Relaxed structures from a DFT study of the ligand transfer F* + In(CH3)3 → CH3* + InF(CH3)2, which hands CH3 to a top Al atom (originally bonded to 2 O and 2 F) on amorphous Al2O3 with 7.2 F per nm²

They can include metastable forms and reference structures, such as a clean host or a free molecule. Learned potentials proposed many of the starting structures, and made any amorphous part.

A slab (Al36C3F8H15InO53), relaxed in r2SCAN+rVV10 with the first 52 atoms held:
116
Lattice="10.3634 0 0 -0.0736 10.699 0 0 0 27.5" pbc="T T F"
H 0.559 4.656 6
H 9.607 0.713 6.199
H 5.632 10.403 6.731
O 0.467 5.129 6.829
O 9.748 10.666 6.761
H 9.216 6.821 7.071
O 5.081 10.394 7.52
H 5.85 3.325 7.611
H 1.074 0.032 7.696
O 8.667 6.339 7.703
O 9.895 2.857 7.856
O 7.309 9.059 7.923
O 7.394 1.112 8.008
O 5.21 2.731 8.013
O 2.407 3.369 8.13
Al 9.449 4.684 8.081
Al 1.776 5.05 8.104
O 2.843 6.349 8.106
Al 8.641 10.293 8.097
O 1.708 0.529 8.281
Al 1.059 2.227 8.485
Al 5.694 1.061 8.626
O 7.882 4.029 8.639
O 9.609 8.793 8.656
Al 8.473 2.212 8.85
Al 5.698 9.097 8.78
Al 8.071 7.672 8.858
O 3.776 9.044 9.201
Al 3.864 3.176 9.336
O 0.419 4.942 9.326
O 9.387 0.712 9.424
Al 3.141 7.388 9.432
O 4.031 1.361 9.509
O 6.329 7.542 9.528
Al 2.936 10.63 9.5
O 5.972 10.427 9.972
Al 6.879 4.149 10.114
O 0.801 2.328 10.245
O 5.134 4.168 10.174
Al 10.305 8.272 10.16
O 1.593 7.613 10.329
O 9.011 7.104 10.36
O 7.605 2.534 10.503
O 2.728 4.054 10.619
Al 0.226 0.58 10.739
O 4.096 6.629 10.674
Al 0.954 4.024 10.781
O 1.936 10.629 10.955
O 7.274 5.504 11.122
Al 5.875 6.843 11.183
O 9.971 9.604 11.252
Al 4.009 4.947 11.604
Al 5.908 10.121 11.644
Al 8.89 5.888 11.677
O 10.033 4.489 11.906
Al 1.994 7.336 12.037
Al 8.101 1.858 12.083
O 9.806 1.295 12.241
O 6.337 8.455 12.196
O 2.371 5.735 12.422
O 6.947 0.59 12.544
O 5.284 5.87 12.577
O 4.432 10.585 12.553
O 0.328 7.494 12.7
Al 2.585 10.469 12.69
Al 10.042 9.174 12.932
O 2.84 8.533 13.05
O 8.021 3.169 13.248
O 3.728 3.944 13.193
O 2.296 1.528 13.281
O 8.687 5.889 13.492
O 0.954 10.193 13.532
Al 0.52 1.214 13.732
Al 9.615 4.141 13.752
Al 5.528 0.522 13.921
Al 7.026 8.531 13.893
O 8.771 8.536 13.912
Al 2.415 4.94 14.035
Al 3.623 2.434 14.106
O 5.48 2.257 14.18
Al 5.176 5.886 14.287
Al 10.12 6.826 14.313
O 0.663 5.244 14.383
O -0.01 2.656 14.591
F 9.368 0.275 14.722
Al 6.945 3.129 14.683
O 6.466 7.108 14.75
Al 2.848 7.9 14.711
O 3.498 6.254 14.805
O 6.527 10.052 14.768
F 3.97 0.667 14.904
O 6.218 4.705 15.072
Al 7.698 5.792 15.083
F 1.147 7.741 15.176
F 2.711 3.475 15.268
O 8.61 4.279 15.434
Al 7.921 0.14 15.699
O 7.747 1.899 15.791
F 9.048 6.768 15.79
F 3.684 8.883 15.754
H 1.252 10.501 15.886
Al 9.32 2.797 16.055
H 1.746 1.446 16.481
C 1.513 0.419 16.767
F 8.236 9.975 17.038
H 5.195 1.308 17.145
H 0.622 0.41 17.394
F 9.916 2.723 17.577
In 3.143 10.194 17.78
H 5.86 10.508 17.784
C 5.122 0.53 17.908
H 2.117 7.683 18.215
C 2.764 8.326 18.817
H 5.258 1.003 18.882
H 3.69 7.793 19.03
H 2.25 8.509 19.762

A slab (Al36C3F8H15InO53), relaxed in r2SCAN+rVV10 with the first 52 atoms held:
116
Lattice="10.3634 0 0 -0.0736 10.699 0 0 0 27.5" pbc="T T F"
H 0.559 4.656 6
H 9.607 0.713 6.199
H 5.632 10.403 6.731
O 0.467 5.129 6.829
O 9.748 10.666 6.761
H 9.216 6.821 7.071
O 5.081 10.394 7.52
H 5.85 3.325 7.611
H 1.074 0.032 7.696
O 8.667 6.339 7.703
O 9.895 2.857 7.856
O 7.309 9.059 7.923
O 7.394 1.112 8.008
O 5.21 2.731 8.013
O 2.407 3.369 8.13
Al 9.449 4.684 8.081
Al 1.776 5.05 8.104
O 2.843 6.349 8.106
Al 8.641 10.293 8.097
O 1.708 0.529 8.281
Al 1.059 2.227 8.485
Al 5.694 1.061 8.626
O 7.882 4.029 8.639
O 9.609 8.793 8.656
Al 8.473 2.212 8.85
Al 5.698 9.097 8.78
Al 8.071 7.672 8.858
O 3.776 9.044 9.201
Al 3.864 3.176 9.336
O 0.419 4.942 9.326
O 9.387 0.712 9.424
Al 3.141 7.388 9.432
O 4.031 1.361 9.509
O 6.329 7.542 9.528
Al 2.936 10.63 9.5
O 5.972 10.427 9.972
Al 6.879 4.149 10.114
O 0.801 2.328 10.245
O 5.134 4.168 10.174
Al 10.305 8.272 10.16
O 1.593 7.613 10.329
O 9.011 7.104 10.36
O 7.605 2.534 10.503
O 2.728 4.054 10.619
Al 0.226 0.58 10.739
O 4.096 6.629 10.674
Al 0.954 4.024 10.781
O 1.936 10.629 10.955
O 7.274 5.504 11.122
Al 5.875 6.843 11.183
O 9.971 9.604 11.252
Al 4.009 4.947 11.604
Al 5.907 10.13 11.646
Al 8.884 5.894 11.695
O 10.036 4.499 11.908
Al 2 7.337 12.037
Al 8.096 1.866 12.085
O 9.795 1.279 12.246
O 6.331 8.46 12.185
O 2.381 5.741 12.427
O 6.951 0.593 12.547
O 5.288 5.86 12.566
O 4.435 10.588 12.569
O 0.334 7.5 12.714
Al 2.59 10.461 12.69
Al 10.054 9.177 12.932
O 2.846 8.537 13.045
O 8.031 3.181 13.25
O 3.725 3.929 13.174
O 2.309 1.521 13.277
O 8.712 5.896 13.526
O 0.958 10.202 13.546
Al 0.535 1.227 13.698
Al 9.62 4.162 13.759
Al 5.528 0.522 13.937
Al 7.03 8.544 13.873
O 8.761 8.62 13.912
Al 2.443 4.931 14.034
Al 3.633 2.431 14.1
O 5.479 2.262 14.153
Al 5.219 5.889 14.274
Al 10.175 6.8 14.322
O 0.697 5.231 14.39
O 0.004 2.663 14.549
Al 6.936 3.13 14.664
O 6.495 7.11 14.71
Al 2.904 7.888 14.704
O 3.537 6.236 14.793
O 6.535 10.057 14.771
F 9.505 0.302 14.941
F 3.979 0.691 14.943
O 6.242 4.704 15.067
Al 7.715 5.813 15.201
F 1.206 7.737 15.172
F 2.729 3.467 15.266
O 8.647 4.277 15.48
Al 7.939 0.12 15.71
F 3.858 8.824 15.692
O 7.72 1.884 15.755
F 9.129 6.799 15.79
Al 9.319 2.737 16.003
F 8.116 9.959 17.086
H 6.224 5.985 17.155
H 7.301 7.47 17.175
H 5.02 0.134 17.395
F 10.028 2.354 17.427
H 2.824 6.311 17.567
C 6.535 6.89 17.688
H 2.043 7.838 18.045
In 4.785 8.209 17.985
C 2.889 7.175 18.233
C 5.117 10.313 18.343
H 6.934 6.584 18.657
H 6.135 10.503 18.678
H 4.484 0.013 19.07
H 2.796 6.802 19.255

A slab (Al36C3F8H15InO53), relaxed in r2SCAN+rVV10 with the first 52 atoms held:
116
Lattice="10.3634 0 0 -0.0736 10.699 0 0 0 27.5" pbc="T T F"
H 0.559 4.656 6
H 9.607 0.713 6.199
H 5.632 10.403 6.731
O 0.467 5.129 6.829
O 9.748 10.666 6.761
H 9.216 6.821 7.071
O 5.081 10.394 7.52
H 5.85 3.325 7.611
H 1.074 0.032 7.696
O 8.667 6.339 7.703
O 9.895 2.857 7.856
O 7.309 9.059 7.923
O 7.394 1.112 8.008
O 5.21 2.731 8.013
O 2.407 3.369 8.13
Al 9.449 4.684 8.081
Al 1.776 5.05 8.104
O 2.843 6.349 8.106
Al 8.641 10.293 8.097
O 1.708 0.529 8.281
Al 1.059 2.227 8.485
Al 5.694 1.061 8.626
O 7.882 4.029 8.639
O 9.609 8.793 8.656
Al 8.473 2.212 8.85
Al 5.698 9.097 8.78
Al 8.071 7.672 8.858
O 3.776 9.044 9.201
Al 3.864 3.176 9.336
O 0.419 4.942 9.326
O 9.387 0.712 9.424
Al 3.141 7.388 9.432
O 4.031 1.361 9.509
O 6.329 7.542 9.528
Al 2.936 10.63 9.5
O 5.972 10.427 9.972
Al 6.879 4.149 10.114
O 0.801 2.328 10.245
O 5.134 4.168 10.174
Al 10.305 8.272 10.16
O 1.593 7.613 10.329
O 9.011 7.104 10.36
O 7.605 2.534 10.503
O 2.728 4.054 10.619
Al 0.226 0.58 10.739
O 4.096 6.629 10.674
Al 0.954 4.024 10.781
O 1.936 10.629 10.955
O 7.274 5.504 11.122
Al 5.875 6.843 11.183
O 9.971 9.604 11.252
Al 4.009 4.947 11.604
Al 5.933 10.086 11.648
Al 8.888 5.878 11.686
O 10.035 4.465 11.899
Al 1.969 7.367 12.046
Al 8.089 1.854 12.068
O 9.803 1.3 12.223
O 6.356 8.432 12.229
O 2.352 5.774 12.418
O 6.988 0.547 12.542
O 5.288 5.878 12.586
O 4.456 10.556 12.564
O 0.326 7.553 12.738
Al 2.612 10.448 12.684
Al 10.043 9.218 12.955
O 2.798 8.582 13.055
O 2.387 1.544 13.186
O 8.018 3.172 13.214
O 3.683 3.977 13.163
O 8.742 5.917 13.468
Al 0.653 1.343 13.553
O 0.904 10.298 13.6
Al 9.552 4.194 13.773
Al 5.56 0.552 13.887
O 5.476 2.306 13.923
Al 7.047 8.518 13.948
Al 2.429 4.978 14.024
O 8.767 8.736 13.992
Al 3.669 2.473 14.051
Al 5.233 5.949 14.3
Al 10.123 6.773 14.303
O 0.68 5.2 14.401
O 10.318 2.575 14.548
Al 6.859 3.207 14.568
Al 2.853 7.935 14.728
O 3.522 6.292 14.791
O 6.481 10.054 14.808
F 4.039 0.808 14.949
O 6.514 7.109 14.856
O 6.118 4.689 15.127
F 1.159 7.712 15.177
F 2.738 3.447 15.253
O 8.579 4.173 15.42
O 7.424 1.917 15.732
Al 7.586 5.747 15.674
F 9.143 6.771 15.796
F 3.622 8.96 15.755
F 9.343 0.496 15.863
Al 9.148 2.505 15.881
Al 7.605 0.169 15.99
F 9.562 2.663 17.543
F 7.323 10.278 17.516
H 6.896 4.62 17.735
C 7.459 5.559 17.677
H 8.541 5.483 17.849
H 7.03 6.305 18.343
H 6.351 2.276 18.372
H 0.452 4.898 19.222
In 8.469 3.643 19.264
C 6.823 2.304 19.353
H 7.167 1.302 19.601
H 6.1 2.644 20.094
C 10.167 4.642 20.06
H 9.862 5.554 20.571
H 0.345 3.999 20.752

A slab (Al36CF7H9O53), relaxed in r2SCAN+rVV10 with the first 52 atoms held:
106
Lattice="10.3634 0 0 -0.0736 10.699 0 0 0 27.5" pbc="T T F"
H 0.559 4.656 6
H 9.607 0.713 6.199
H 5.632 10.403 6.731
O 0.467 5.129 6.829
O 9.748 10.666 6.761
H 9.216 6.821 7.071
O 5.081 10.394 7.52
H 5.85 3.325 7.611
H 1.074 0.032 7.696
O 8.667 6.339 7.703
O 9.895 2.857 7.856
O 7.309 9.059 7.923
O 7.394 1.112 8.008
O 5.21 2.731 8.013
O 2.407 3.369 8.13
Al 9.449 4.684 8.081
Al 1.776 5.05 8.104
O 2.843 6.349 8.106
Al 8.641 10.293 8.097
O 1.708 0.529 8.281
Al 1.059 2.227 8.485
Al 5.694 1.061 8.626
O 7.882 4.029 8.639
O 9.609 8.793 8.656
Al 8.473 2.212 8.85
Al 5.698 9.097 8.78
Al 8.071 7.672 8.858
O 3.776 9.044 9.201
Al 3.864 3.176 9.336
O 0.419 4.942 9.326
O 9.387 0.712 9.424
Al 3.141 7.388 9.432
O 4.031 1.361 9.509
O 6.329 7.542 9.528
Al 2.936 10.63 9.5
O 5.972 10.427 9.972
Al 6.879 4.149 10.114
O 0.801 2.328 10.245
O 5.134 4.168 10.174
Al 10.305 8.272 10.16
O 1.593 7.613 10.329
O 9.011 7.104 10.36
O 7.605 2.534 10.503
O 2.728 4.054 10.619
Al 0.226 0.58 10.739
O 4.096 6.629 10.674
Al 0.954 4.024 10.781
O 1.936 10.629 10.955
O 7.274 5.504 11.122
Al 5.875 6.843 11.183
O 9.971 9.604 11.252
Al 4.009 4.947 11.604
Al 5.907 10.122 11.65
Al 8.89 5.89 11.676
O 10.036 4.495 11.903
Al 1.991 7.337 12.037
Al 8.094 1.859 12.082
O 9.794 1.278 12.244
O 6.342 8.454 12.198
O 2.369 5.739 12.418
O 6.953 0.587 12.54
O 5.287 5.87 12.578
O 4.434 10.579 12.576
O 0.322 7.495 12.697
Al 2.587 10.454 12.693
Al 10.046 9.174 12.931
O 2.828 8.538 13.043
O 8.03 3.186 13.234
O 3.715 3.945 13.182
O 2.304 1.515 13.277
O 8.698 5.897 13.496
O 0.946 10.198 13.552
Al 0.53 1.22 13.698
Al 9.63 4.154 13.746
Al 5.53 0.524 13.938
Al 7.031 8.546 13.898
O 8.777 8.571 13.929
Al 2.425 4.948 14.032
O 5.474 2.272 14.1
Al 3.625 2.435 14.095
Al 5.188 5.905 14.29
Al 10.137 6.828 14.315
O 0.673 5.25 14.382
O 0.006 2.661 14.544
Al 6.919 3.127 14.637
Al 2.863 7.922 14.72
O 3.506 6.263 14.799
O 6.489 7.11 14.753
O 6.537 10.059 14.769
F 9.469 0.307 14.95
F 3.99 0.733 14.956
O 6.229 4.707 15.061
Al 7.715 5.781 15.08
F 1.151 7.742 15.171
F 2.713 3.475 15.262
O 8.642 4.274 15.445
O 7.687 1.9 15.74
F 3.682 8.908 15.742
Al 7.913 0.116 15.797
F 9.058 6.771 15.794
Al 9.292 2.726 15.977
F 9.978 2.376 17.425
H 8.418 8.896 17.356
C 8.08 9.928 17.487
H 7.151 9.892 18.061
H 8.828 10.438 18.099

A slab (Al36C3F8H15InO53), relaxed in r2SCAN+rVV10 with the first 52 atoms held:
116
Lattice="10.3634 0 0 -0.0736 10.699 0 0 0 27.5" pbc="T T F"
H 0.559 4.656 6
H 9.607 0.713 6.199
H 5.632 10.403 6.731
O 0.467 5.129 6.829
O 9.748 10.666 6.761
H 9.216 6.821 7.071
O 5.081 10.394 7.52
H 5.85 3.325 7.611
H 1.074 0.032 7.696
O 8.667 6.339 7.703
O 9.895 2.857 7.856
O 7.309 9.059 7.923
O 7.394 1.112 8.008
O 5.21 2.731 8.013
O 2.407 3.369 8.13
Al 9.449 4.684 8.081
Al 1.776 5.05 8.104
O 2.843 6.349 8.106
Al 8.641 10.293 8.097
O 1.708 0.529 8.281
Al 1.059 2.227 8.485
Al 5.694 1.061 8.626
O 7.882 4.029 8.639
O 9.609 8.793 8.656
Al 8.473 2.212 8.85
Al 5.698 9.097 8.78
Al 8.071 7.672 8.858
O 3.776 9.044 9.201
Al 3.864 3.176 9.336
O 0.419 4.942 9.326
O 9.387 0.712 9.424
Al 3.141 7.388 9.432
O 4.031 1.361 9.509
O 6.329 7.542 9.528
Al 2.936 10.63 9.5
O 5.972 10.427 9.972
Al 6.879 4.149 10.114
O 0.801 2.328 10.245
O 5.134 4.168 10.174
Al 10.305 8.272 10.16
O 1.593 7.613 10.329
O 9.011 7.104 10.36
O 7.605 2.534 10.503
O 2.728 4.054 10.619
Al 0.226 0.58 10.739
O 4.096 6.629 10.674
Al 0.954 4.024 10.781
O 1.936 10.629 10.955
O 7.274 5.504 11.122
Al 5.875 6.843 11.183
O 9.971 9.604 11.252
Al 4.009 4.947 11.604
Al 5.937 10.045 11.628
Al 8.878 5.916 11.68
O 10.014 4.525 11.88
Al 1.954 7.316 12.032
Al 8.144 1.865 12.069
O 6.395 8.422 12.225
O 9.821 1.248 12.27
O 2.355 5.713 12.405
O 7.005 0.551 12.487
O 5.284 5.86 12.567
O 4.488 10.552 12.608
O 0.288 7.502 12.674
Al 2.622 10.438 12.682
Al 10.052 9.193 12.923
O 2.825 8.537 12.972
O 7.932 3.145 13.225
O 2.464 1.451 13.411
O 3.762 4.016 13.362
O 8.641 5.903 13.497
O 0.968 10.2 13.501
Al 0.644 1.24 13.738
Al 9.62 4.248 13.721
Al 5.739 0.525 13.78
Al 7.049 8.51 13.989
O 8.819 8.562 13.976
Al 2.355 5.059 14.075
O 0.132 2.833 14.287
Al 5.137 5.831 14.278
Al 10.037 6.94 14.339
O 5.384 2.097 14.377
Al 3.562 2.537 14.363
O 0.61 5.406 14.388
Al 6.95 3.061 14.728
Al 2.829 8.02 14.677
O 3.487 6.38 14.797
O 6.47 7.039 14.767
O 6.427 10.004 14.795
O 6.179 4.634 15.091
Al 7.683 5.686 15.098
F 1.122 7.855 15.154
F 10.202 0.784 15.331
F 2.513 3.774 15.342
O 8.607 4.121 15.395
F 3.564 9.217 15.548
O 7.771 1.744 15.692
Al 9.449 2.457 15.733
F 8.983 6.701 15.829
F 3.328 1.576 15.858
Al 7.144 0.152 16.33
F 8.336 9.891 16.834
F 10.333 2.603 17.189
H 2.144 9.838 17.348
H 4.78 10.511 17.436
H 0.433 10.334 17.472
C 5.71 0.467 17.621
H 5.349 1.5 17.587
In 2.125 1.761 17.729
H 3.805 3.841 17.848
C 1.428 10.445 17.898
H 2.142 4.399 18.13
C 2.877 3.635 18.379
H 6.062 0.277 18.639
H 1.418 10.142 18.945
H 3.063 3.638 19.451

A slab (Al36C3F8H15InO53), relaxed in r2SCAN+rVV10 with the first 52 atoms held:
116
Lattice="10.3634 0 0 -0.0736 10.699 0 0 0 27.5" pbc="T T F"
H 0.559 4.656 6
H 9.607 0.713 6.199
H 5.632 10.403 6.731
O 0.467 5.129 6.829
O 9.748 10.666 6.761
H 9.216 6.821 7.071
O 5.081 10.394 7.52
H 5.85 3.325 7.611
H 1.074 0.032 7.696
O 8.667 6.339 7.703
O 9.895 2.857 7.856
O 7.309 9.059 7.923
O 7.394 1.112 8.008
O 5.21 2.731 8.013
O 2.407 3.369 8.13
Al 9.449 4.684 8.081
Al 1.776 5.05 8.104
O 2.843 6.349 8.106
Al 8.641 10.293 8.097
O 1.708 0.529 8.281
Al 1.059 2.227 8.485
Al 5.694 1.061 8.626
O 7.882 4.029 8.639
O 9.609 8.793 8.656
Al 8.473 2.212 8.85
Al 5.698 9.097 8.78
Al 8.071 7.672 8.858
O 3.776 9.044 9.201
Al 3.864 3.176 9.336
O 0.419 4.942 9.326
O 9.387 0.712 9.424
Al 3.141 7.388 9.432
O 4.031 1.361 9.509
O 6.329 7.542 9.528
Al 2.936 10.63 9.5
O 5.972 10.427 9.972
Al 6.879 4.149 10.114
O 0.801 2.328 10.245
O 5.134 4.168 10.174
Al 10.305 8.272 10.16
O 1.593 7.613 10.329
O 9.011 7.104 10.36
O 7.605 2.534 10.503
O 2.728 4.054 10.619
Al 0.226 0.58 10.739
O 4.096 6.629 10.674
Al 0.954 4.024 10.781
O 1.936 10.629 10.955
O 7.274 5.504 11.122
Al 5.875 6.843 11.183
O 9.971 9.604 11.252
Al 4.009 4.947 11.604
Al 5.928 10.082 11.641
Al 8.885 5.889 11.68
O 10.037 4.498 11.903
Al 1.979 7.352 12.048
Al 8.075 1.847 12.076
O 9.79 1.291 12.219
O 6.361 8.436 12.22
O 2.364 5.753 12.419
O 6.956 0.556 12.547
O 4.434 10.566 12.516
O 5.285 5.873 12.577
O 0.319 7.522 12.719
Al 2.607 10.461 12.685
Al 10.042 9.206 12.948
O 2.373 1.575 13.139
O 2.787 8.573 13.08
O 8.005 3.176 13.201
O 3.732 3.98 13.204
Al 0.654 1.347 13.542
O 8.692 5.889 13.503
O 0.896 10.299 13.593
Al 9.597 4.143 13.747
Al 5.518 0.516 13.877
Al 2.413 4.968 14.032
Al 7.033 8.562 13.967
O 8.783 8.61 13.954
O 5.486 2.25 14.143
Al 3.659 2.454 14.076
Al 5.192 5.887 14.289
Al 10.113 6.833 14.327
O 0.66 5.248 14.389
O 0.009 2.647 14.466
Al 6.979 3.092 14.675
O 3.503 6.28 14.804
O 6.503 7.078 14.767
Al 2.836 7.931 14.755
O 6.347 10.005 14.799
F 3.9 0.716 14.856
O 6.211 4.671 15.071
Al 7.71 5.72 15.094
F 2.695 3.446 15.25
F 1.122 7.737 15.192
O 8.597 4.142 15.402
O 7.732 1.75 15.68
F 9.051 6.695 15.811
F 3.539 8.921 15.858
Al 9.35 2.517 15.964
Al 7.11 0.142 16.296
F 10.214 0.968 16.314
F 8.255 9.805 16.789
H 2.769 0.809 17.335
H 5.122 1.378 17.337
C 5.715 0.498 17.601
H 2.458 2.535 17.611
F 9.746 2.989 17.591
H 4.943 10.36 17.679
C 2.409 1.541 18.057
In 0.377 1.117 18.449
H 6.125 0.681 18.599
H 3.035 1.499 18.945
H 8.69 10.174 19.193
H 8.306 1.156 19.534
C 9.107 0.422 19.605
H 9.397 0.3 20.647

A slab (Al36CF7H9O53), relaxed in r2SCAN+rVV10 with the first 52 atoms held:
106
Lattice="10.3634 0 0 -0.0736 10.699 0 0 0 27.5" pbc="T T F"
H 0.559 4.656 6
H 9.607 0.713 6.199
H 5.632 10.403 6.731
O 0.467 5.129 6.829
O 9.748 10.666 6.761
H 9.216 6.821 7.071
O 5.081 10.394 7.52
H 5.85 3.325 7.611
H 1.074 0.032 7.696
O 8.667 6.339 7.703
O 9.895 2.857 7.856
O 7.309 9.059 7.923
O 7.394 1.112 8.008
O 5.21 2.731 8.013
O 2.407 3.369 8.13
Al 9.449 4.684 8.081
Al 1.776 5.05 8.104
O 2.843 6.349 8.106
Al 8.641 10.293 8.097
O 1.708 0.529 8.281
Al 1.059 2.227 8.485
Al 5.694 1.061 8.626
O 7.882 4.029 8.639
O 9.609 8.793 8.656
Al 8.473 2.212 8.85
Al 5.698 9.097 8.78
Al 8.071 7.672 8.858
O 3.776 9.044 9.201
Al 3.864 3.176 9.336
O 0.419 4.942 9.326
O 9.387 0.712 9.424
Al 3.141 7.388 9.432
O 4.031 1.361 9.509
O 6.329 7.542 9.528
Al 2.936 10.63 9.5
O 5.972 10.427 9.972
Al 6.879 4.149 10.114
O 0.801 2.328 10.245
O 5.134 4.168 10.174
Al 10.305 8.272 10.16
O 1.593 7.613 10.329
O 9.011 7.104 10.36
O 7.605 2.534 10.503
O 2.728 4.054 10.619
Al 0.226 0.58 10.739
O 4.096 6.629 10.674
Al 0.954 4.024 10.781
O 1.936 10.629 10.955
O 7.274 5.504 11.122
Al 5.875 6.843 11.183
O 9.971 9.604 11.252
Al 4.009 4.947 11.604
Al 5.931 10.041 11.628
Al 8.885 5.906 11.689
O 10.012 4.5 11.888
Al 1.944 7.305 12.03
Al 8.144 1.856 12.07
O 6.393 8.417 12.224
O 9.824 1.241 12.284
O 2.341 5.711 12.408
O 6.986 0.556 12.492
O 5.276 5.874 12.579
O 4.476 10.551 12.601
O 0.278 7.469 12.669
Al 2.614 10.383 12.699
Al 10.039 9.161 12.917
O 2.824 8.508 12.981
O 7.9 3.134 13.213
O 3.735 3.986 13.195
O 8.654 5.873 13.508
O 0.954 10.166 13.494
O 2.49 1.349 13.572
Al 9.599 4.191 13.742
Al 5.735 0.498 13.794
Al 0.606 1.185 13.816
Al 7.058 8.504 13.993
O 8.816 8.535 13.967
Al 3.622 2.565 14.136
Al 2.365 5.021 14.06
O 0.108 2.785 14.343
Al 5.175 5.887 14.293
Al 10.051 6.889 14.346
O 5.303 2.048 14.437
O 0.631 5.34 14.402
Al 2.827 7.985 14.692
Al 6.968 3.057 14.752
O 3.493 6.332 14.794
O 6.494 7.039 14.789
O 6.397 9.967 14.781
O 6.155 4.623 15.057
Al 7.689 5.663 15.115
F 1.125 7.805 15.147
F 2.7 3.577 15.285
F 10.176 0.72 15.37
O 8.559 4.083 15.386
F 3.556 9.211 15.52
O 7.729 1.681 15.635
Al 9.422 2.394 15.821
F 9.005 6.663 15.828
Al 7.13 0.098 16.335
F 8.292 9.766 16.747
H 4.829 0.943 17.163
F 9.988 2.582 17.356
C 5.68 0.399 17.586
H 5.209 10.152 17.966
H 6.02 0.973 18.453
